- KLiMgSiTe4 [I-4, tetragonal]: HSE06 magnetic moment 0.00 μB/atom
- Ca3LaFe8As8 [P222, orthorhombic]: r2SCAN magnetic moment 0.00 μB/atom
- PdAsP [Pbcn]: r2SCAN magnetic moment 0.00 μB/atom
- La6NiCu2Ge3 [P21/m]: r2SCAN (remark: the magnetic order is undecided) magnetic moment 0.15 μB/atom
- Y2ScTiGe2 [Pccm, orthorhombic]: r2SCAN magnetic moment 0.08 μB/atom
- Er2TiTa2Si4 [Pnma]: r2SCAN (remark: 4f moments left out) magnetic moment 0.00 μB/atom
- MgTi36SnSi16N18 [P-6m2]: r2SCAN magnetic moment 0.00 μB/atom
- MgNi2Ge [Fm-3m, cubic]: r2SCAN magnetic moment 0.00 μB/atom